hexagonal InGe₃Te (space group P6₃mc) | DFT-HSE06 | computed smallest direct gap 0.40 eV | computed energy gap including spin-orbit interaction 0.31 eV